formula, symmetry, system, theory, remark, result
Mg2HgZn2Se5, I-4m2, at 1.5 GPa, r2SCAN meta-GGA, -, change in volume -2.525 %
hexagonal In5Sr, P6/mmm, +1.12% shear strain between [11-20] and [0001], PET-MAD-S 1.6 (machine-learned potential), without LO-TO splitting, top optical phonon 134 cm-1